## Co3PtNi2, (100)-oriented film, ~11 Å thick, indexed on the ordered crystal's axes
r²SCAN results
DOS within ~0.2 eV of E_F: 0.948 states/eV per atom
near-E_F spin polarization: -69.39 %
largest atomic spin magnetic moment: 2.053 Bohr magnetons

## (101)-oriented Ta3Mo surface (space group P4/nmm), thickness t = 9.4 Å
r²SCAN results
DOS within ~0.2 eV of E_F: 0.893 states/eV per atom

## Hf2PSe2 (space group R-3m), sheet, 1 layer
OFR2 results
DOS within ~0.2 eV of E_F: 0.311 states/eV per atom

## Si3C (space group Cmcm)
HSE results
DOS within ~0.2 eV of E_F: 0.035 states/eV per atom

## Zr3Se4Te2 (space group C2/m), 2D form, 1-layer slab
rVV10 results
DOS within ~0.2 eV of E_F: 0.197 states/eV per atom

## (110)-oriented B19 TiPt surface (space group Pmma), thickness t = 4.7 Å
GGA-PBEsol results
DOS within ~0.2 eV of E_F: 1.057 states/eV per atom

## (100)-oriented LaPdAuGe2 surface (space group P4/nmm), thickness t = 8.8 Å
vdW-DF-cx results
DOS within ~0.2 eV of E_F: 0.652 states/eV per atom

## (11-20)-oriented Ag3Cu2Al2 surface (space group R3m), thickness t = 5.6 Å
r²SCAN results
remark: doubtful
DOS within ~0.2 eV of E_F: 0.284 states/eV per atom

## RuNi8 (space group I4/mmm)
r²SCAN results
DOS within ~0.2 eV of E_F: 0.860 states/eV per atom
near-E_F spin polarization: -56.22 %
largest atomic spin magnetic moment: 1.608 Bohr magnetons

## IrB, (100) film, about 8 Å thick, with Pt for the outermost Ir
TM results
DOS within ~0.2 eV of E_F: 0.349 states/eV per atom

## Nb2CrRu (space group P4/mmm)
HSE results
DOS within ~0.2 eV of E_F: 0.252 states/eV per atom
⟨v_F⟩: 6.033 10⁵ m/s

## (100)-oriented YTaGe surface (space group P4/nmm), thickness t = 8.0 Å
HSE results
DOS within ~0.2 eV of E_F: 0.439 states/eV per atom

## MgYAl (space group P63/mmc)
HSEsol results
DOS within ~0.2 eV of E_F: 0.254 states/eV per atom

## SrPdAl3, (100)-oriented film, approximately 13 Å thick, with Mg on the outermost Al sites
HSE results
DOS within ~0.2 eV of E_F: 0.380 states/eV per atom

## (100)-oriented LaNi2GeN surface (space group Cmcm), thickness t = 3.7 Å
SG4 results
DOS within ~0.2 eV of E_F: 0.591 states/eV per atom

## (100)-oriented Co3Ag2Cu2 surface (space group I4mm), thickness t = 4.0 Å
BLYP results
DOS within ~0.2 eV of E_F: 0.877 states/eV per atom
near-E_F spin polarization: -62.07 %
largest atomic spin magnetic moment: 1.890 Bohr magnetons

## CeOBiS2 (space group P4/nmm)
r²SCAN results
DOS within ~0.2 eV of E_F: 0.600 states/eV per atom
near-E_F spin polarization: 71.35 %
largest atomic spin magnetic moment: 0.736 Bohr magnetons

## NiSe, (110) film, about 9 Å thick, with S for the outermost Se
BLYP results
DOS within ~0.2 eV of E_F: 0.950 states/eV per atom

## Au2Bi3 (space group P63/mmc)
HSE results
remark: doubtful
DOS within ~0.2 eV of E_F: 0.407 states/eV per atom

## (11-20)-oriented Sc2In2S surface (space group R-3m), thickness t = 8.7 Å
r²SCAN results
DOS within ~0.2 eV of E_F: 0.674 states/eV per atom

## ScGeTe3 (space group P21/m), 2D form, 1-layer slab
rVV10 results
DOS within ~0.2 eV of E_F: 0.498 states/eV per atom

## (100)-oriented Pd2Au8Al surface (space group C2/m), thickness t = 13.8 Å
r²SCAN results
DOS within ~0.2 eV of E_F: 0.327 states/eV per atom

## indium metal (In) (space group P4132), (001) slab, thickness t = 6.0 Å
r²SCAN results
remark: doubtful
DOS within ~0.2 eV of E_F: 0.405 states/eV per atom

## (100)-oriented WTiSiGe3 surface (space group C2), thickness t = 6.3 Å
r²SCAN results
DOS within ~0.2 eV of E_F: 0.613 states/eV per atom